Calculated properties

Mg14AlSi (Amm2) was studied in r2SCAN, where its imaginary dielectric function ε2 (interband only) at 3 eV equals 4.0 and its imaginary dielectric function ε2 (interband only) at 5 eV equals 0.78.
CsYbCoO3 (Cmcm) was studied in r²SCAN+U, where its computed Eg^dir equals 0.50 eV and its computed band gap including spin-orbit coupling equals 0.49 eV.
Within r²SCAN+rVV10, SrPb2(BO3)2 (P-3) is found to have an average partial charge on strontium by Bader partitioning of 1.69 e, an average partial charge on lead by Bader partitioning of 1.29 e, an average partial charge on boron by Bader partitioning of 2.40 e and an average partial charge on oxygen by Bader partitioning of -1.51 e.
Sr10Nb5O14N5 (C2/m) was studied in r2SCAN, where its minimum Nb–O interatomic distance equals 1.95 angstrom, its minimum Nb–N interatomic distance equals 2.00 angstrom and its minimum Sr–O interatomic distance equals 2.45 angstrom.
Within r2SCAN, BaAu2Zn (R-3m) is found to have an atomic volume of 25 Å^3/atom.
La6Sb3P2Te (C2/m) was studied in r²SCAN+rVV10, where its plasma energy equals 2.58 eV, its rms Fermi velocity ⟨v_F²⟩^(1/2) equals 5.98 ×10⁵ m/s, its ρ0λ product equals 45.1 ×10⁻¹⁶ Ω m², its lowest plasma frequency ωp equals 2.28 eV, its largest principal plasma frequency equals 2.79 eV and its electrical resistivity times electron mean free path (ρ·λ) for transport along the best axis equals 39.1 ×10⁻¹⁶ Ω m².
In3S4 (Fd-3m) was studied in r2SCAN, where its volume-normalised absorption cross-section of a small spherical particle in water over 400–700 nm equals 2.3 μm²/μm³ and its volume-normalised absorption cross-section of a small spherical particle in water over 700–1350 nm equals 24 μm²/μm³.
Cs4EuCl6 (R-3c) was studied in r²SCAN+rVV10, where its spontaneous magnetization equals 0.20 T.